Simulation summary

According to r²SCAN+rVV10, Ag3AuIn8 (space group Ibam) (remark: doubtful: it includes the strain energy of another functional's geometry) has an energy of formation of -0.08 eV/atom.

According to LDA, InRhF6 (space group No. 12) (remark: doubtful: it includes the strain energy of another functional's geometry) has an energy of formation of -2.11 eV/atom.

At the HSE06 level, Ta5Nb3C4 (space group No. 8) shows an energy of formation of -0.75 eV/atom.

According to MACE-MPA-0 (machine-learned potential), TiAuCuIn (space group No. 216) has an energy of formation of -0.19 eV/atom.

According to r²SCAN, Ce2Pd2Cd (space group P4/mbm) (remark: doubtful: it includes the strain energy of another functional's geometry) has an energy of formation of -0.68 eV/atom.

According to MACE-MPA-0+D3(BJ) (machine-learned potential), Sr4MgZnSb3As (space group No. 8) has an energy of formation of -0.89 eV/atom.

According to r²SCAN, TiNi (space group Cmcm) has an energy of formation of -0.39 eV/atom. Experimentally, TiNi (phase not stated) has a formation enthalpy of -67 kJ/mol, or -0.347 eV/atom (298 K).

At the PET-OMat-S (machine-learned potential) level, LaScZnIn (space group No. 131) shows an energy of formation of -0.29 eV/atom.

At the LDA level, ZrMoSi (space group No. 62) (remark: doubtful: it includes the strain energy of another functional's geometry) shows an energy of formation of -0.76 eV/atom.

According to LDA, K4Li3AgSe4 (space group No. 121) has an energy of formation of -1.13 eV/atom.

According to SevenNet-l3i5 (machine-learned potential), AgIn3Sb2Te2 (space group P-4m2) has an energy of formation of -0.22 eV/atom.

At the r²SCAN level, LaBiFe2O6 (space group No. 155) shows an energy of formation of -2.08 eV/atom.

According to PET-OMAD-S (machine-learned potential), BaAg5Ga2 (space group No. 71) has an energy of formation of -0.15 eV/atom.

According to vdW-DF, Ba6Mg2In (space group No. 69) (remark: doubtful: it includes the strain energy of another functional's geometry) has an energy of formation of -0.16 eV/atom.

At the PET-OMat-S (machine-learned potential) level, RbMgSbBr6 (space group No. 149) shows an energy of formation of -1.33 eV/atom.

According to r²SCAN, Zr4Ti3SnO16 (space group No. 25) has an energy of formation of -3.27 eV/atom.

At the PET-OMat-S (machine-learned potential) level, GeSi5 (space group No. 13) shows an energy of formation of 0.01 eV/atom.

According to PBEsol, cubic dimagnesium germanide has an energy of formation of -0.29 eV/atom. In experiments on it, the formation enthalpy is -115.2 kJ/mol (cubic, 298 K).

At the PBEsol level, BaSr5Pd4Cd4 (space group C2) (remark: doubtful: it relaxed to a cell whose proportions differ from the given one's by over 8%) shows an energy of formation of -0.41 eV/atom.

At the optPBE-vdW level, SrPd2Al (space group R-3m) (remark: doubtful: it includes the strain energy of another functional's geometry) shows an energy of formation of -0.78 eV/atom.

At the HSE06 level, Cu2In2Sb (space group C2/m) (remark: doubtful: it includes the strain energy of another functional's geometry) shows an energy of formation of 0.07 eV/atom.

According to MS0, Sc5O2 (space group C2/c) (remark: doubtful: it includes the strain energy of another functional's geometry) has an energy of formation of -1.73 eV/atom.

At the r²SCAN level, V3Al (space group No. 65) shows an energy of formation of -0.12 eV/atom.

According to PET-MAD-S 1.6 (machine-learned potential), Ti4NbMoSi2 (space group No. 6) has an energy of formation of -0.51 eV/atom.

At the r²SCAN+D3(BJ) level, Sc2Sb2S3Te3 (space group No. 6) shows an energy of formation of -0.98 eV/atom.

According to SevenNet-0 (machine-learned potential), Al3InO6 (space group C2/m) has an energy of formation of -2.53 eV/atom.

According to vdW-DF2, Ir2RhPt12 (space group No. 87) has an energy of formation of 0.03 eV/atom.

According to PBEsol, Y5NiSe4 (space group No. 87) has an energy of formation of -1.56 eV/atom.

At the vdW-DF3-opt2 level, Au2As2SeS (space group No. 7) (remark: doubtful: it includes the strain energy of another functional's geometry) shows an energy of formation of -0.06 eV/atom.

According to HSE06, Sc6WSb2 (space group No. 189) (remark: doubtful: it includes the strain energy of another functional's geometry) has an energy of formation of -0.60 eV/atom.

At the PET-OMAD-S (machine-learned potential) level, Hf3ZrPd2 (space group No. 99) shows an energy of formation of -0.52 eV/atom.

At the PET-OMat-S (machine-learned potential) level, Mg2Zn5Hg3S6Se4 (space group No. 5) shows an energy of formation of -0.67 eV/atom.